First-principles data

elementary step CH$_3$C(O)CHC(O)O* + * → CH$_3$C(CH)O* + CO$_2$* on Cu(111) by RPBE//rev-vdW-DF2 (remark: not checked against measurements) => reaction energy with each species adsorbed separately -0.50 eV
decomposition of adsorbed cyclo[CH(SiCl)CHCHCHCH] to surface-bound cyclopentadienyl and SiCl on the silicon-terminated (10-11) face of hexagonal MoSi$_2$ by RPBE//rev-vdW-DF2 (remark: not checked against measurements) => reaction energy with each species adsorbed separately 0.17 eV
the reaction SiH2F* → SiHF* + H* on Mo(110) by r²SCAN+rVV10//rev-vdW-DF2 (remark: not checked against measurements) => reaction energy with each species adsorbed separately -0.41 eV
Ru(0001) clean surface, reaction AlMe2(OiPr) → AlMe(OiPr)* + Me* (dissociative adsorption), cell cross-section 1.01 nm² parallel to the surface by r²SCAN+rVV10 (remark: not checked against measurements) => reaction energy relative to the separated reactants -2.88 eV, reaction energy ΔE, separated reactants → product, at the most favorable site found -3.17 eV
amorphous SiO$_2$ with 4.1×10¹⁴ OH/cm², reaction [C2H3O2]* + Ru(cymene)(chd) → [C2H3O2]Ru(cymene)* + chd (Ru(cymene)(chd) = (1,3-cyclohexadiene)(p-cymene)ruthenium) at a full inhibitor layer of acetic acid (bound by AcOH + OH* → C2H3O2* + H2O; 3.4 per nm²), cell footprint 1.45 nm² by r²SCAN+rVV10 (remark: not checked against measurements; one patch of a glass that a learned potential made; the slab has a lower form) => net reaction energy with reactants and products at infinite separation 2.82 eV
clean W(110) surface, reaction ZrCl4 → ZrCl3* + Cl* at a full inhibitor layer of butanethiol (bound by BuSH → C4H9* + S* + ½ H2; 2.7 per nm²), cell footprint 1.48 nm² by optB88-vdW//r²SCAN+rVV10 (remark: not checked against measurements; the inhibitors move aside, over an unknown barrier) => reaction energy from the separated reactants to the adsorbed products -0.96 eV
4H-SiC(0001), with one H on each top Si atom, reaction Si-H* + BuSH → Si-SBu* + H2 (BuSH = butanethiol), 0.98 nm² cell by ωB97M-V//r²SCAN+rVV10 with a CCSD(T) cluster correction (remark: not checked against measurements; on the hexagonally stacked one of this polytype's two terraces) => reaction energy from the separated reactants to the adsorbed products -0.60 eV, net reaction energy with reactants and products at infinite separation -0.55 eV, desorption energy E$_{des}$ of the gas-phase product 0.06 eV
elementary step Rh(C$_2$H$_5$)(CO)$_2$* + H* → Rh(CO)$_2$* + C$_2$H$_6$* on Rh(111) by optB88-vdW//rev-vdW-DF2 (remark: this method puts whole depositions too far uphill) => reaction energy with each species adsorbed separately 0.02 eV
bond-breaking step that turns adsorbed SiCl$_2$F into adsorbed SiCl$_2$ plus fluorine adatom on Ni/Si-terminated NiSi(111) by rev-vdW-DF2 (remark: not checked against measurements) => reaction energy with each species adsorbed separately -0.46 eV
the reaction CNH* → CN* + H* on Si/Ti-terminated Ti5Si3(0001) by optB88-vdW//rev-vdW-DF2 (remark: not checked against measurements; the program warned about an electronic state) => reaction energy with each species adsorbed separately -1.24 eV
otherwise unpassivated Si(001)-(2×1), reaction SiH2Cl* → SiHCl* + H* (decomposition of an adsorbed fragment; the group's H moves to a surface Si atom that is bonded to its site, and its Si atom bonds to a surface Si atom that is bonded to its site) at neighbouring atoms of two dimers in one row (Si-SiH2Cl and Si-Cl), cell cross-section 2.36 nm² parallel to the surface by RPBE//r²SCAN+rVV10 (remark: not checked against measurements; a bare dimer is flat rather than buckled in some state; a structure isn't fully relaxed; its electronic state is in doubt) => ΔE$_r$ to the product at the lowest-energy site found -0.75 eV
Ti(cyclo[CCHCHCHCHCH])* dissociation on Al-terminated Al$_3$Ti(110) (forming Ti* + cyclo[CCHCHCHCHCH]*) by RPBE//rev-vdW-DF2 (remark: this method puts whole depositions too far uphill) => reaction energy with each species adsorbed separately 1.24 eV
the reaction cyclo[CH(O)CHCH2CHCHCH]* + O* → cyclo[CCH(O)CHCH2CHCH]* + OH* on Ir(211) by r²SCAN+rVV10//rev-vdW-DF2 (remark: not checked against measurements) => reaction energy with each species adsorbed separately 0.20 eV
amorphous HfO2 with 6.7 OH per nm², reaction O-H* + MoCl5 → O-MoCl4* + HCl at a full inhibitor layer of butylphosphonic acid (bound by BuPO3H2 + OH* → PC4H10O3* + H2O; 3.3 per nm²), less one molecule per cell,, 1.19 nm² cell by r²SCAN+rVV10 (remark: not checked against measurements; a product has no bond to the surface, and might desorb; one patch of a glass that a learned potential made) => reaction energy from the separated reactants to the adsorbed products -1.60 eV
bond-breaking step that turns adsorbed HCHO into adsorbed HCO plus hydrogen adatom on N/Ti-terminated TiN(100) by RPBE//rev-vdW-DF2 (remark: not checked against measurements) => reaction energy with each species adsorbed separately 1.15 eV